First-principles data

Calculations on the reaction AlH3(NMe3) → AlH2(NMe3)* + H* (AlH3(NMe3) = trihydrido(trimethylamine)aluminium) on clean TiN (100) facet (1.16 nm² supercell) with rev-vdW-DF2//r2SCAN+rVV10 (remark: r2SCAN+rVV10 missed its lab check on barriers; its electronic state is in doubt) yield an E<sub>TS</sub> − E<sub>IS</sub>, with the adsorbed state as initial state (IS) of 1.41 eV and a transition-state level, with the zero of energy at the separated reactants of -0.45 eV. Calculations on the reaction HfCl4 → HfCl3* + Cl* at a full inhibitor layer of pinacolborane (bound by HBpin + H* → BC6H12O2* + H2; 3.3 per nm²) on amorphous HfO<sub>2</sub> film surface with an areal OH density of 6.7/nm² (in-plane cell area 1.19 nm², pressure of the gas 10 Pa) with transition-state theory on r2SCAN+rVV10 (remark: not checked against measurements; from a constrained structure, not a true saddle; one patch of a glass that a learned potential made; the final products' energy is unknown; the top may be a constrained point on the way into the layer; with estimated vibrations) yield a log10 of the net rate per site in s⁻¹ at 150 °C, for this reaction in the absence of competing ones of -34.7, a log10 of the net rate per site in s⁻¹ at 250 °C, for this reaction in the absence of competing ones of -28.3 and a log10 of the net rate per site in s⁻¹ at 350 °C, for this reaction in the absence of competing ones of -23.9. With r2SCAN+rVV10, we obtain for the reaction HfCl4 → HfCl3* + Cl* at a full inhibitor layer of diethyl disulfide (bound by Et2S2 → 2 C2H5S*; 2.7 per nm²) on clean copper (111) surface (1.48 nm² supercell) (remark: an unconfirmed saddle; the inhibitors move aside, over an unknown barrier) a TS bond length of the reacting Hf–Cl pair of 4.08 angstrom and a TS bond length of the reacting Cl–Cu pair of 3.45 angstrom. With transition-state theory on r2SCAN+rVV10, we obtain for MoF6 adsorbed on Si-OH/Ge-H-terminated Si<sub>0.5</sub>Ge<sub>0.5</sub>(100), every dimer having OH on its Si and H on its Ge, on alternate sides of the row (1.22 nm² supercell) (remark: not checked against measurements; an electron probably moves on adsorption; one random arrangement of the alloy) an Arrhenius activation energy for molecular desorption (250 °C) of 0.94 eV, a log10 A (s⁻¹), molecular desorption, 250 °C of 15.7, a log10 of the first-order rate constant for molecular desorption in s⁻¹ at 150 °C of 4.5, a log10 of the first-order rate constant for molecular desorption in s⁻¹ at 250 °C of 6.7, a log10 of the first-order rate constant for molecular desorption in s⁻¹ at 350 °C of 8.1 and a log10 of the first-order rate constant for molecular desorption in s⁻¹ at 450 °C of 9.1. Calculations on the reaction Ru(EtCp)* + H2 → RuH* + EtCpH on amorphous Ta<sub>2</sub>O<sub>5</sub> at 4.7 OH·nm⁻² bearing the O-Ru(EtCp)* species left when Ru(EtCp)(dmpd) reacts with O-H* and loses its dmpd ligand as Hdmpd (1.27 nm² supercell) with rev-vdW-DF2//r2SCAN+rVV10 (remark: not checked against measurements; a bond of the adsorbed molecule is much longer than in the gas; from a constrained structure, not a true saddle; one patch of a glass that a learned potential made; the precursor's own reaction is doubtful; the slab has a lower form) yield an E<sub>TS</sub> − E<sub>IS</sub>, with the adsorbed state as initial state (IS) of 0.77 eV. Calculations on the reaction RuCpEt(CO)2 → Ru(C5H5)Et(CO)* + CO (RuCpEt(CO)2 = dicarbonyl(cyclopentadienyl)(ethyl)ruthenium) at a full inhibitor layer of acetic acid (bound by AcOH + OH* → C2H3O2* + H2O; 3.4 per nm²) on amorphous SiO2 with 4.1 OH per nm² (1.45 nm² cell) with r2SCAN+rVV10 (remark: not checked against measurements; an unconfirmed saddle; one patch of a glass that a learned potential made; the slab has a lower form) yield a transition-state level, with the zero of energy at the separated reactants of 1.73 eV, an E<sub>TS</sub> − E<sub>IS</sub>, with the adsorbed state as initial state (IS) of 2.46 eV and an increase in TS energy caused by the inhibitor, relative to the uninhibited surface, each at its best site of 0.38 eV. With rev-vdW-DF2//r2SCAN+rVV10, we obtain for HfCl4 adsorbed on a full inhibitor layer of (dimethylamino)trimethylsilane (bound by SiMe3(NMe2) → SiMe3(NMe2)*; 0.9 per nm²) on amorphous Al2O3 with 7.2 F per nm² (1.11 nm² cell) (remark: not checked against measurements; includes a rearrangement of the surface; one patch of a glass that a learned potential made; the slab has a lower form) a molecular ΔE<sub>ads</sub> (negative for binding) of -1.14 eV. Calculations on the reaction O-H* + HfCl4 → O-HfCl3* + HCl at a full inhibitor layer of ethanol (bound by EtOH + OH* → C2H5O* + H2O; 3.4 per nm²) on amorphous MoO<sub>3</sub> with 4.1 × 10¹⁴ OH/cm² (model of Mo native oxide) (1.46 nm² supercell) with ωB97M-V//r2SCAN+rVV10 (remark: not checked against measurements; a structure isn't fully relaxed; one patch of a glass that a learned potential made; the separated products may be too high) yield a reaction energy including product desorption, relative to the separated reactants of 0.08 eV. With r2SCAN+rVV10, we obtain for the reaction AlMe3 → C3H8Al* + H* (by C-H scission; AlMe3 = trimethylaluminium) at a full inhibitor layer of butanethiol (bound by BuSH → C4H9S* + ½ H2; 6.1 per nm²), less one molecule per cell, on bare W(110) (1.48 nm² cell) (remark: the inhibitors move aside, over an unknown barrier; the reference layer relaxed to a lower form) a TS bond length of the reacting C–H pair of 1.57 angstrom, a TS bond length of the reacting H–W pair of 1.91 angstrom and a TS bond length of the reacting C–W pair of 2.21 angstrom. Calculations on the reaction Hf(NMe2)4 → C8H23HfN4* + H* (by C-H scission; Hf(NMe2)4 = tetrakis(dimethylamido)hafnium) at a full inhibitor layer of pentanenitrile (bound by BuCN → C5H8N* + ½ H2; 2.5 per nm²), less one molecule per cell, on clean ruthenium (0001) surface (in-plane cell area 1.57 nm², pressure of the gas 10 Pa) with transition-state theory on optB88-vdW//r2SCAN+rVV10 (remark: not checked against measurements; a higher saddle may lie on the way; an unconfirmed saddle; no path to this product was searched; with estimated vibrations) yield a common logarithm of the rate coefficient for the reverse process (per second) at 250 °C of 6.8.